crystal; symmetry; case; theory; remark; common logarithm of the vacancy content per matrix atom that puts half of the H in H–vacancy complexes at 100 °C; common logarithm of the vacancy content per matrix atom that puts half of the H in H–vacancy complexes at 400 °C; common logarithm of the vacancy content per matrix atom that puts half of the H in H–vacancy complexes at 800 °C
hexagonal V2AlC (vanadium aluminum carbide); No. 194; hydrogen trapped by the vanadium vacancy; DFT-r2SCAN; not checked against measurements; -9.0; -5.3; -3.5
trigonal Ta2C (tantalum hemicarbide); No. 164; V_Ta–H complex; DFT-r2SCAN; not checked against measurements; -12.6; -7.0; -4.4
tetragonal CNTi2; No. 141; V_N–H complex; DFT-r2SCAN; not checked against measurements; -31.5; -17.5; -11.1
Ti2AlC; P63/mmc; H trapped at a vacancy of Ti; PBEsol on rescaled r2SCAN geometries; "not checked against measurements; the lone vacancy reconstructs, with one Al atom moved from its own site to a site of Ti"; -9.7; -5.3; -3.3
hexagonal VSi2 (vanadium disilicide); No. 180; hydrogen trapped by the vanadium vacancy; RPBE on rescaled r2SCAN geometries; not checked against measurements; -7.2; -4.4; -3.1
cubic Co (cobalt); No. 225; vacancy-trapped hydrogen, ferromagnetic state; PBEsol on rescaled RPBE geometries; not checked against measurements; -4.7; -3.0; -2.3
RhSi; Pnma; H trapped at a vacancy of Rh; DFT-r2SCAN; not checked against measurements; -7.0; -3.9; -2.4
cubic AuAl2 (purple plague); No. 225; V_Al–H complex; r2SCAN+rVV10 on rescaled r2SCAN geometries; not checked against measurements; -10.2; -5.6; -3.6